| crystal | case | theory | remark | result |
|---|---|---|---|---|
| α-cristobalite SiO2(101) slab terminated by 4.9 single Si–OH groups per nm² of surface | etch step (*O)3Zr(OH) + HF(g) + H2O(g) → (*O)3ZrF + H2O(g) + H2O(g) (HF replacing OH, with H2O as the proton's relay; Zr in place of the reacting Si atom), computational cell spanning 1.63 nm² in the surface plane | HSE06-D3(BJ)//r2SCAN+rVV10 with a ωB97M-V cluster correction | r2SCAN+rVV10 missed its lab check on barriers; a barrierless path may exist; a higher saddle may lie on the way; the saddle covers only a later part of the step; the saddle may be that of another motion | reaction barrier relative to the initial structure of the pathway 0.58 eV; transition state energy ETS referenced to the free reactants -1.54 eV; effective barrier (largest energy rise from an earlier to a later state along the pathway, including desorption) 1.59 eV |
| H-covered Si(111) with one adatom bound to each topmost Si | etch step (*Si)SiH3 + HF(g) + H2O(g) → *SiH + H2O(g) + SiH3F(g) (HF breaking the last Si-Si back bond, with H2O as the proton's relay), computational cell spanning 1.15 nm² in the surface plane | rev-vdW-DF2//r2SCAN+rVV10 | r2SCAN+rVV10 missed its lab check on barriers | barrier height ΔE‡ above the adsorbed pre-reaction complex 1.25 eV; transition state energy ETS referenced to the free reactants 0.58 eV; reverse barrier from the adsorbed products 1.81 eV |